Q: What does LDA give for Co4AlIn2Ge in Pmmm?
A: The electronic DOS in a window of about ±0.2 eV centered on the Fermi energy is 0.644 states/eV per atom, the near-EF spin polarization is 21.78 % and the largest atomic spin magnetic moment is 0.510 Bohr magnetons.

Task: estimate the r²SCAN+SOC result for As1 In5 N2 P2 in No. 160 (biaxially strained by +2.4% in the (0001) plane).
Answer: electronic DOS in a window of about ±0.2 eV centered on the Fermi energy 0.066 states/eV per atom

Task: estimate the PBEsol+SOC result for titanium aluminum carbide (TiAlC2) in No. 156 (lattice parameters set to WAlC2 values).
Answer: electronic DOS in a window of about ±0.2 eV centered on the Fermi energy 1.157 states/eV per atom and largest atomic spin magnetic moment 0.000 Bohr magnetons

Q: What does HSE03 give for the Mg-Rh-Ag compound Mg3RhAg2 in No. 123?
A: The electronic DOS in a window of about ±0.2 eV centered on the Fermi energy is 0.241 states/eV per atom.

Task: estimate the LDA result for kotulskite (PdTe) in No. 194 ([0001] axis strained uniaxially by -2.25%).
Answer: electronic DOS in a window of about ±0.2 eV centered on the Fermi energy 0.524 states/eV per atom and Fermi-surface average of vF 5.796 10⁵ m/s

Task: estimate the PBEsol+SOC result for the Rh-Al compound Rh7Al in No. 225.
Answer: electronic DOS in a window of about ±0.2 eV centered on the Fermi energy 0.987 states/eV per atom

Task: estimate the rVV10 result for the Mg-Ga-Pd compound MgGaPd2 in No. 225.
Answer: electronic DOS in a window of about ±0.2 eV centered on the Fermi energy 0.415 states/eV per atom and Fermi-surface average of vF 8.377 10⁵ m/s

Task: estimate the r²SCAN+D4 result for the Sr-Mg-Zn compound SrMgZn5 in No. 119.
Answer: electronic DOS in a window of about ±0.2 eV centered on the Fermi energy 0.253 states/eV per atom

Q: What does HSEsol give for Zr2C in P-3m1?
A: The electronic DOS in a window of about ±0.2 eV centered on the Fermi energy is 0.398 states/eV per atom.

Q: What does HSE12s give for anti-CdI2-type Ti2O ([11-20], [1-100] shear strain component = +4.5%)?
A: The electronic DOS in a window of about ±0.2 eV centered on the Fermi energy is 0.260 states/eV per atom, the Fermi-surface average of vF is 5.046 10⁵ m/s, the strain energy is 10.41 meV per atom and the τ is 6.374 GPa.

Task: estimate the PBEsol result for BaCuSn in P-6m2.
Answer: electronic DOS in a window of about ±0.2 eV centered on the Fermi energy 0.842 states/eV per atom, Fermi-surface average of vF 3.676 10⁵ m/s, VRH shear modulus G 15.03 GPa, Young's modulus (Voigt–Reuss–Hill average) 40.56 GPa, C11 72.28 GPa and C12 52.41 GPa

Q: What does rMS-RPBEl give for FeCd2 in Cmcm?
A: The electronic DOS in a window of about ±0.2 eV centered on the Fermi energy is 0.458 states/eV per atom, the near-EF spin polarization is -34.25 % and the largest atomic spin magnetic moment is 2.803 Bohr magnetons.

Q: What does HSEsol give for ScMo5 in C2/m (+1.5% biaxial strain in the (001) plane, other dimensions held)?
A: The electronic DOS in a window of about ±0.2 eV centered on the Fermi energy is 0.551 states/eV per atom, the strain energy is 11.86 meV per atom and the mean biaxial stress (tension positive) is 7.704 GPa.

Task: estimate the HSE06 result for C11b Cr2Al (ε = +2% along [100], all other strain components zero).
Answer: electronic DOS in a window of about ±0.2 eV centered on the Fermi energy 0.465 states/eV per atom, Fermi-surface average of vF 4.888 10⁵ m/s, strain energy 6.325 meV per atom and σ (uniaxial, tension positive) 7.873 GPa

Task: estimate the r2SCAN result for Si1 Te1 Y2 in No. 141.
Answer: electronic DOS in a window of about ±0.2 eV centered on the Fermi energy 0.131 states/eV per atom

Q: What does r²SCAN-L give for Co1 Ge1 Si1 in No. 11?
A: The electronic DOS in a window of about ±0.2 eV centered on the Fermi energy is 0.305 states/eV per atom.